Within HSE12s, In3SbSe2 (I4/mmm, no. 139) (remark: doubtful) is found to have a density of states within about 0.4 eV of the Fermi energy of 0.248 states/eV per atom. Within vdW-DF-cx, BaSr3O8 (Pmm2) is found to have a directionally averaged hole effective mass (harmonic mean) of 2.034 mₑ. The (010) face of ScAgSnS3 (Cmcm, no. 63) (6.8 Å film) was studied in PBEsol, where its ionization energy equals 5.27 eV. Within HSE06, the (010) face of LaGaSe2 (Pmc2_1, no. 26) (11.6 Å film) is found to have a theoretical electronic band gap of 0.86 eV. Within HSE06, the (110) face of SrPdTe (I4_1md, no. 109) (14.1 Å film) is found to have a surface energy σ of 0.50 J/m². Hf3ZrO (R-3m) was studied in r2SCAN, where its density of states within about 0.4 eV of the Fermi energy equals 0.682 states/eV per atom. GdScO3 (Pnma) was studied in PBEsol, where its elastic-constant Debye temperature T_D equals 510.2 K. Within HSEsol, Ca incorporated on the Ti sublattice (3-fold site) in Ti4AlN3 MAX phase (3.12% Ca) (remark: doubtful) is found to have a total magnetic moment per cell of 0.500 μ_B and a largest atomic spin magnetic moment of 0.073 μ_B. Within PBEsol, Cu3Sn2Bi (P6_3/mmc, no. 194) (remark: without LO-TO splitting) is found to have a highest Γ-point phonon frequency of 229 cm^-1. Within HSE12s, a neutral Si vacancy in Sr2MnSi2O7 (P-421m) (48-atom cell) (remark: doubtful) is found to have a theoretical largest E_g near the Fermi energy of 1.404 eV. Sr3Pd (Cmcm, no. 63) was studied in optB88-vdW, where its density of states within about 0.4 eV of the Fermi energy equals 0.664 states/eV per atom. Within PBEsol, AgCu3 (Imma, no. 74) is found to have a bulk modulus of 151 GPa. The (100) face of Zn4O3S (I-42m, no. 121) (9.6 Å film) was studied in PET-OMat-S (machine-learned potential), where its surface energy σ equals 1.41 J/m². As incorporated on the Ge sublattice in BaRh2Ge2 (I4/mmm, no. 139) (10% As) was studied in HSE06, where its density of states within about 0.4 eV of the Fermi energy equals 0.243 states/eV per atom. Within MS0, a sheet of Mn2Ga2Se5 (P-3m1) (2 layers) (remark: not the ground state) is found to have a work function of 3.98 eV. The (10-10) face of RhIn2 (P-62m, no. 189) (6.4 Å film) was studied in N12 (remark: doubtful: it includes the strain energy of another functional's geometry), where its surface energy σ equals 1.15 J/m². Within r2SCAN, Cu incorporated on the Cd sublattice (site 4 of 4) in ordered Cd0.8Zn0.2S0.8Te0.2 (R3m, no. 160) (1 in 16) is found to have an energy of substitution of 1.40 eV. A neutral Co-on-Rh antisite in Mn4RhCo3 (I4/mmm, no. 139) (32-atom cell, from the pure elements) was studied in r2SCAN, where its energy of formation equals 0.47 eV. Within AM05, Ga substituting for Sn (next to 3 S and 3 Te) in Pb4Sn2S3Te3 (P3m1) (1 in 6) (remark: doubtful) is found to have a total magnetic moment per cell of 0.011 μ_B and a largest atomic spin magnetic moment of 0.001 μ_B. Within r2SCAN-L, Pt incorporated on the Pd sublattice (next to 2 Cu, 2 In and 8 Pd) in Pd6CuIn (P4/mmm, no. 123) (1 in 24) is found to have a density of states within about 0.4 eV of the Fermi energy of 0.866 states/eV per atom. Within LDA, a neutral Ca vacancy in CaRuPd2Ga4 (R-3m) (32-atom cell) is found to have a density of states within about 0.4 eV of the Fermi energy of 0.413 states/eV per atom. Within BEEF-vdW, ordered PtSe1.4Te0.6 (P3m1, no. 156) is found to have a density of states within about 0.4 eV of the Fermi energy of 0.328 states/eV per atom. The (100) face of Mg6RhAg (I4/mmm, no. 139) (4.6 Å film) was studied in HSE06, where its work function equals 3.55 eV. Within r2SCAN, a neutral O interstitial in GeAl2O4 (Ama2) (42-atom cell) is found to have a theoretical largest E_g near the Fermi energy of 4.337 eV and a theoretical electronic gap between occupied and empty levels of 4.337 eV.